A Zn atom (in C2H5Zn; bonded to C, and to 2 O of the surface) of reacted ZnEt2 (split into C2H5Zn (on O) and C2H5 (on In)) on bare a-InGaZnO<sub>4</sub> surface (adsorbate coverage of 0.86 per nm²) was studied in PBEsol ΔSCF on r²SCAN+rVV10 geometries (remark: its lab check passed, but had no case like this; one small patch, and a learned potential made the glass; its calibration, in a metal, may not carry over; other products may be lower), where its BE(Zn 2p3/2) relative to E<sub>vac</sub> of the surface prior to adsorption (single-line experimental calibration) equals 1027.09 eV.